Simulation summary

Calculations on the reaction Al* + 3 F* + 3 CH3COOH(g) → Al vacancy + Al(CH3COO)3(g) + 3 HF(g) at a top Al atom (originally bonded to 5 F) on α-AlF3(01-12) at its fivefold site (1.92 nm² cell) with rev-vdW-DF2//r2SCAN+rVV10 (remark: r2SCAN+rVV10 missed its lab check on which materials etch) yield an overall reaction energy per atom removed of 4.53 eV.
With HSE06-D3(BJ)//r2SCAN+rVV10, we obtain for the reaction Y* + 3 HCl(g) + 2 pyridine(g) → Y vacancy holding 3 H + YCl3(py)2(g) (py = pyridine) at a top Y atom (originally bonded to 5 O) on bare bixbyite Y2O3(111) (1.94 nm² cell) (remark: not checked against measurements) an overall reaction energy per atom removed of -3.03 eV.
Calculations on the etch reaction CaF2(s) + C2H6(g) → CaF(C2H5)(g) + HF(g) of CaF₂ (bulk) (space group Fm-3m) with ωB97M-V//r2SCAN+rVV10 (remark: only r2SCAN+rVV10 has a lab check's verdict) yield an overall reaction energy per atom removed of 7.46 eV.
Calculations on the reaction Al* + 3 F* + 2 PEt3(g) → Al vacancy + AlF3(PEt3)2(g) at a top Al atom (originally bonded to 3 F and 3 O) on fluorinated α-Al2O3(0001), with 10.2 F per nm² (in a rebuilt form of the surface, 1.37 nm² cell) with rev-vdW-DF2//r2SCAN+rVV10 (remark: not checked against measurements; the surface has many rebuilt forms, and lower ones may exist) yield an overall reaction energy per atom removed of 1.90 eV.
With HSE06-D3(BJ)//r2SCAN+rVV10, we obtain for the reaction Hf* + 4 F* + 3 CH3OH(g) → Hf vacancy + HfF(OCH3)3(g) + 3 HF(g) at a top Hf atom (originally bonded to 6 F; already out on the surface, 6.3 Å from its lattice site) on F-terminated m-HfO₂(-111) (18.3 F nm⁻²) (with surface reconstruction, 1.31 nm² surface cell) (remark: r2SCAN+rVV10 missed its lab check on which materials etch; the surface has many rebuilt forms, and lower ones may exist; the surface is metastable, as it has a lower form) an overall reaction energy per atom removed of 3.64 eV.
With HSE06-D3(BJ)//r2SCAN+rVV10, we obtain for the etch reaction ZnF2(s) + 2 Hdmae(g) → Zn(dmae)2(g) + 2 HF(g) (dmae = 2-dimethylaminoethoxide) of ZnF₂ (bulk) (space group P42/mnm) (remark: only r2SCAN+rVV10 has a lab check's verdict) an overall reaction energy per atom removed of 2.24 eV.
With rev-vdW-DF2//r2SCAN+rVV10, we obtain for the reaction Ni* + 2 Cl* + 2 HI(g) → NiI2(g) + 2 HCl(g) at the added Ni atom (originally bonded to 4 Cl) on NiCl2(10-14) with one added NiCl2 unit (1.44 nm² cell) (remark: r2SCAN+rVV10 missed its lab check on which materials etch; a lower magnetic state may exist) an overall reaction energy per atom removed of 0.50 eV.
With ωB97M-V//r2SCAN+rVV10, we obtain for the reaction Sc* + 3 F* + Hdmae(g) → Sc vacancy + ScF2(dmae)(g) + HF(g) (dmae = 2-dimethylaminoethoxide) at a top Sc atom (originally bonded to 5 F) on (100) ScF₃ at the fivefold site (cell area 1.62 nm²) (remark: r2SCAN+rVV10 missed its lab check on which materials etch; includes a rearrangement of the surface; the vacancy's form may be peculiar to r2SCAN+rVV10) an overall reaction energy per atom removed of 4.97 eV.